| crystal | space group | system | theory | remark | result | experiment |
|---|---|---|---|---|---|---|
| MoS2: monolayer MoS2 with 1 Cl, 1 N and 1 H added, and 1 S removed, structure 10de3e | - | - | Our DFT code (PBEsol) | - | E$_{rel}$ (start = 0) -5.56 eV | - |
| CuGaO2, doped with 10^15 cm⁻³ N, grown at 900 °C with anion share 0.9 and copper share 1 | - | - | VASP (PBEsol with hybrid band edges) | - | log₁₀(compensating charge density/cm⁻³) 19.39 | - |
| 1T-platinum(IV) selenide | P$\bar{3}$m1, trigonal | - | r²SCAN+D4 | - | computed band gap E$_g$ 0.00 eV | PtSe2 (1T, P-3m1): band gap 0.62 eV (film, bilayer, scanning tunneling spectroscopy) |
| hexagonal CdK$_2$P$_2$Zn | P$\bar{6}$m2, hexagonal | - | HSE | - | computed band gap E$_g$ 0.96 eV | - |
| hexagonal AlBaSi | P6$_3$/mmc, hexagonal | - | r²SCAN+rVV10 | - | net magnetization 0.00 μB per atom | - |
| hexagonal InPd$_2$Pr | P6$_3$/mmc, hexagonal | H$_\text{i}$ | r²SCAN | 4f moments left out | E$_{bind}$ (single H interstitial) 0.30 eV; ΔV on adding one H atom 4.1 Å3; difference in total cell magnetic moment (with minus without one interstitial H atom) 0.00 μB | - |
| Pt(111) surface under +2% strain at 110 °C and 10000 Pa | - | - | VASP (RPBE) | counted from water less hydrogen | O adsorbate energy 1.14 eV | - |
| Ni3RhAs3Te2 | R3m | - | r²SCAN | - | net magnetization 0.00 μB per atom | - |